Formula; Space group; Case; Functional; Remark; Result
clean NiSi(010) (Pnma setting, b the shortest axis); -; reaction aniline → C6H6N* + H* (by C-H scission), 1.13 nm² cell; rev-vdW-DF2//r2SCAN+rVV10; "not checked against measurements; the slab has a lower form"; adsorbed-product state energy with respect to the isolated reactants -1.78 eV
pair of neutral Ru and Te atoms in vacuum; -; lowest electronic state found, spin-unrestricted; scalar-relativistic CCSD(T); unlike r2SCAN's; net number of unpaired electrons at 1.8 Å 0.00
amorphous oxide with a metal composition of In:Ga:Zn = 2:2:1; -; In atom (bonded to 6 O at 2.07 to 2.59 Å), defect-free, quenched sample 2; r2SCAN; "such values missed their lab check, which had only other elements; a learned potential made the glass"; "nuclear quadrupole interaction constant C_Q(¹¹⁵In) 250 MHz; electric field gradient asymmetry parameter 0.83"
0.50 ML O/W(110) in the (2×1) phase (3-fold hollow sites); -; reaction H2 → H* + H*, 1.13 nm² cell; r2SCAN+rVV10; "this method missed its lab check on barriers; the saddle may be that of another motion"; "E_a from the adsorbed state 0.07 eV; ΔE_TS (vs. separated reactants) 0.01 eV"
D019 MoRh3; -; -; PBEsol + Boltzmann transport; the same calculation in r2SCAN missed its lab check; "a-axis phonon-limited resistivity at 295 K 17.4 μΩ-cm; phonon-limited electrical resistivity along c at 295 K 17.1 μΩ-cm; orientationally averaged phonon-limited resistivity at 295 K 17.3 μΩ-cm"
a 3-atom In cluster on bare α-Al2O3(0001); -; lowest form found, unreacted with the surface; rev-vdW-DF2; "the same calculation in r2SCAN+rVV10 missed its lab check; the flat form isn't level"; "cluster binding energy per atom vs. separated adatoms on the surface (positive = bound) 0.26 eV; energy required to detach a single atom from the cluster onto the bare surface as an isolated adatom 0.08 eV; average energy per atom needed to remove all atoms of the cluster from the surface to vacuum as free atoms 1.85 eV"
amorphous oxide with a metal composition of In:Ga:Zn = 3:1:1; -; nearest metal to an H on metal at an O vacancy holding one H (charge +1); HSE06 on r2SCAN geometries; "such values missed their lab check, which had only other elements; a learned potential made the glass; some sites include a lasting rearrangement of the glass"; "mean magnitude of the ¹¹⁵In quadrupolar coupling constant C_Q over 5 sites where that atom is In 235 MHz; minimum magnitude of the ¹¹⁵In quadrupolar coupling constant C_Q over 5 In sites 124 MHz; largest absolute ¹¹⁵In quadrupole coupling constant C_Q among 5 sites where the atom is In 377 MHz; ¹¹⁵In NQCC (C_Q) magnitude scatter (1σ, N = 5 In sites) 120 MHz"
TiN; No. 225; (111) surface plane, 17.1 Å slab, relaxed in the 1×1 cell, cut between atomic planes 1.22 Å apart, with N outermost on one side and Ti on the other; r2SCAN; r2SCAN probably overstates the clean faces' magnetism; "electron work function (on the side cut with N outermost) 6.91 eV; electron work function (on the side cut with Ti outermost) 4.51 eV"
Sn on S's site in free-standing monolayer 2H-WS2; -; -; rev-vdW-DF2; such values missed their lab check; "E(1+/0) - E_VBM 0.18 eV; E_CBM - E(1+/0) 1.68 eV; position of the +1/0 defect transition level relative to E_vac -5.75 eV; E(0/1−) - E_VBM 1.28 eV; E_CBM - E(0/1−) 0.59 eV; position of the 0/-1 defect transition level relative to E_vac -4.65 eV"
amorphous indium gallium oxide with an atomic In:Ga ratio of 2:1; -; "interstitial H (charge -1; with two electrons trapped on metals)"; r2SCAN; "not checked against measurements; a learned potential made the glass; without the cell's charged background, about 0.2 eV higher per unit of positive charge; with the core hole its sign may differ; some sites may ionize in a larger cell; some sites aren't minima in HSE06; some sites include a lasting rearrangement of the glass; most sites are probably less stable than at charge +1"; "average over 8 defect sites of the mean initial-state O 1s core-level binding-energy shift of non-hydroxyl O atoms within 4 Å of the defect, relative to the same atoms without the defect 0.01 eV; initial-state O 1s core-level shift (CLS) in binding energy, averaged over non-OH O within a 4 Å radius of the defect versus the same atoms in the pristine host, lowest among 8 defect sites -0.13 eV; highest of 8 per-site averages of the initial-state O 1s XPS binding energy shift for non-hydroxyl oxygen within 4 Å of the defect, with respect to the same atoms in its absence 0.17 eV"
amorphous oxide with a metal composition of In:Ga:Zn = 4:2:3; -; "Ga atom (bonded to 4 O; 3.48 Å from the defect) at interstitial H (charge +1; as a hydroxyl; nearest metals In at 2.7 Å, Ga at 2.7 Å, In at 2.8 Å, In at 2.8 Å and Ga at 3.2 Å)"; r2SCAN; "not checked against measurements; a learned potential made the glass; without the cell's charged background, about 0.2 eV higher per unit of positive charge; with the core hole its sign may differ"; "initial-state Ga 1s core-level shift (CLS) from the mean Ga binding energy in the defect-free film -0.05 eV; Ga 1s binding energy shift without final-state effects, relative to the same atom in the absence of the defect 0.07 eV"
InGaZnO4 in the amorphous phase; -; "O atom (bonded to 1 In, 1 Ga and 1 Zn; 3.77 Å from the defect) at an O vacancy (charge 0; the missing O was bonded to 1 In, 2 Ga and 1 Zn; nearest metals In at 1.6 Å, Zn at 2.0 Å, Ga at 2.3 Å, Ga at 2.5 Å and Ga at 2.8 Å)"; r2SCAN; "not checked against measurements; a learned potential made the glass; with the core hole its sign may differ"; "initial-state O 1s core-level shift (CLS) from the mean O binding energy in the defect-free film -0.29 eV; O 1s binding energy shift without final-state effects, relative to the same atom in the absence of the defect -0.12 eV"
gas-phase electron-impact dissociative ionization GeCl2(NH3) + e⁻ → Cl⁺ + GeCl(NH3) + 2e⁻; -; -; CCSD(T)//ωB97X-D3(BJ); not checked against measurements; thermochemical threshold at 0 K 17.03 eV
conversion of H3PO4 and Si(OH)2(OSiH3)2 to Si(OH)2(OSiH3)(OP(O)(OH)2) and SiH3(OH) in aqueous medium; -; undissociated molecules at 1 mol/L in pure water, no explicit solvent; PBE0-D3(BJ)/SMD//B3LYP-D4; checked against only a few measurements; G(products) − G(reactants) at 25 °C 14.1 kJ/mol
breaking of the Nb-O bond in a cluster model of Nb2O5, NbO(OH)2-ONbO(OH)2, by aqueous H2O2 along a pathway that preserves the latter's O-O bond; -; 3 further explicit waters, etchant at 1 mol/L, a path on which the metal first binds the new group; PBE0-D3(BJ)/SMD//B3LYP-D4; "this method missed its lab check; includes the metal's uptake of water; the metal may hold too few waters; forms with a further bridge, which can be much lower, were left out"; "G_rel of the reactant complex (RC) at 25 °C, with the infinitely separated reactants set to zero 0.2 kJ/mol; Gibbs free energy of the first intermediate (bond intact, new non-water ligand on the metal) relative to the separated reactants at 25 °C 10.5 kJ/mol; ΔG of TS2 vs. separated reactants (H transfer, 25 °C) 19.1 kJ/mol; ΔG of the second intermediate vs. separated reactants (bond intact, new ligand other than H2O on the metal, 25 °C) 6.4 kJ/mol; free-energy change from the separated reactants to the third intermediate at 25 °C (scissile bond intact, incoming non-water group coordinated to the metal) -0.5 kJ/mol; free energy of the product complex with respect to the isolated reactants at 25 °C -12.2 kJ/mol"
oxygen-deficient antipolar Pbca ZrO2 with cation fractions of 12.5% Y and 6.25% Si compensated by vacancies at 3.12% of the oxygen positions; -; stress-free, one quasi-random Zr26Y4Si2O62 cell; LDA; not checked against measurements; computed E_gap (counting any defect levels) 3.62 eV
ordered Hf0.5Zr0.5O2; No. 65; Au-on-Hf substitution (Au_{Hf}); r2SCAN with HSE06 band edges; "spin-orbit coupling matters here, and is left out; less sure for a partly filled d or f shell; a charge may not be stable; the host's gap may be too narrow"; "E(1+/0) - E_VBM 1.77 eV; E_CBM - E(1+/0) 3.53 eV; E(0/1−) - E_VBM 1.80 eV; E_CBM - E(0/1−) 3.50 eV"
Al(CH3)ClF on the mixed aluminum/rhodium-terminated RhAl (110) surface; -; -; optB88-vdW//rev-vdW-DF2; "the same calculation in rev-vdW-DF2 missed its lab check; some starts fell apart, so it may be short-lived"; "adsorption energy E_ads (negative = bound) -1.92 eV; formation energy with Al(s), CH4(g), HCl(g), HF(g) and H2(g) as reference species -3.98 eV"
gaseous InBr3(SMe2)⁺; -; doublet, in loosely held pieces, cation of: tribromo(dimethyl sulfide)indium; ωB97X-D3(BJ); DFT may falsely share the charge between the ion's pieces; "Hirshfeld partial charge on indium 0.60 e; least positive bromine partial atomic charge (Hirshfeld) -0.13 e; most positive Hirshfeld charge on a single Br atom -0.07 e; Hirshfeld ρ_s(In) 0.01; lowest Hirshfeld spin population on a single Br atom 0.00; highest Br Hirshfeld spin population 0.24"
an isolated pair of neutral Cr and Hg atoms; -; lowest electronic state found; scalar-relativistic r2SCAN; -; "HOMO energy at 1.3 Å -4.31 eV; HOMO energy at 1.4 Å -3.83 eV; HOMO energy at 1.5 Å -3.47 eV; HOMO energy at 1.6 Å -3.20 eV; HOMO energy at 1.8 Å -3.57 eV; HOMO energy at 2 Å -3.80 eV"
amorphous In-Zn oxide (In:Zn = 1:1); -; O atom (neighbours Zn at 2.08 Å (which has 4 O), In at 2.11 Å (5 O), In at 2.23 Å (6 O), In at 2.25 Å (5 O)), defect-free, quenched sample 2; LAK ΔSCF on r2SCAN geometries; "not checked against measurements; a learned potential made the glass"; O 1s chemical shift in binding energy, referenced to the average of all O sites in the defect-free film 0.37 eV
P42/nmc-phase ZrO2 whose cation sites are 6.25% La and whose anion sites are 3.12% H; -; stress-free, one quasi-random Zr30La2O62H2 cell; HSE06; not checked against measurements; "shortest pseudocubic lattice parameter 5.108 Å; length of the middle pseudocubic axis 5.119 Å; largest pseudocubic lattice parameter 5.227 Å"
the gas-phase dissociative ionization e⁻ + RhF6 → RhF5⁺ + F + 2 e⁻; -; -; B2GP-PLYP-D3(BJ)//ωB97X-D3(BJ); not checked against measurements; thermochemical threshold at 0 K 14.75 eV
the aqueous cleavage of the Si-N bond of Si(NH2)2F-NHSiH3 (a cluster model of silicon nitride) by H3PO4; -; 2 further explicit waters, etchant at 1 mol/L, associative path; ωB97M-V/SMD//B3LYP-D4; this method missed its lab check; "relative electronic energy of intermediate 3 (adduct, separated reactants as zero) -145.5 kJ/mol; electronic energy of TS4 (H transfer) relative to the separated reactants -142.3 kJ/mol; E(adduct INT4) − E(separated reactants) -150.9 kJ/mol; electronic energy of the fifth transition state relative to the separated reactants (H transfer) -145.0 kJ/mol; fifth-intermediate (adduct) electronic energy referenced to the reactants at infinite separation -183.1 kJ/mol; electronic energy of the sixth transition state relative to the separated reactants (Si-N breaks) -145.8 kJ/mol"